Within r2SCAN+rVV10, Co_5 on clean IrO$_2$(110) (lowest form found, unreacted with the surface) (remark: this method missed its lab check; may include a change of the surface itself; the thin slab distorts; the reference is hcp Co, though this method puts fcc lower) is found to have an energy per atom relative to the bulk metal of 0.42 eV.

a 5-atom Ti cluster on bare monoclinic HfO2(-111) (lowest form found, unreacted with the surface) was studied in r2SCAN+rVV10 (remark: this method missed its lab check; the flat form isn't level), where its energy per atom relative to the bulk metal equals 1.21 eV and its binding energy per atom against free atoms (positive if bound) equals 3.66 eV.

Within r2SCAN+rVV10, a 2-atom Zn cluster on bare β-Si3N4(0001) (lowest form found, unreacted with the surface) (remark: this method missed its lab check; the surface is metastable, as it has a lower form; the flat form isn't level) is found to have an energy per atom relative to the bulk metal of -0.15 eV and a binding energy per atom against free atoms (positive if bound) of 1.83 eV.

4-atom Fe cluster on clean Si(100), p(2×2) asymmetric-dimer reconstruction (lowest form found, unreacted with the surface) was studied in r2SCAN+rVV10 (remark: this method missed its lab check; an atom lies within the surface; the lowest form lies wholly beneath the top layer; rests on an intact structure that is metastable against reacting with the surface; its magnetic state differs between methods; the flat form isn't level), where its energy per atom relative to the bulk metal equals 0.86 eV and its binding energy per atom against free atoms (positive if bound) equals 4.02 eV.

Within r2SCAN+rVV10, Co_5 supported on α-cristobalite SiO$_2$(101) at a surface NH$_2$ coverage of 4.9 nm⁻² (lowest form found, unreacted with the surface) (remark: this method missed its lab check; may include a change of the surface itself; the surface is metastable, as it has a lower form; the reference is hcp Co, though this method puts fcc lower) is found to have an energy per atom relative to the bulk metal of 2.33 eV.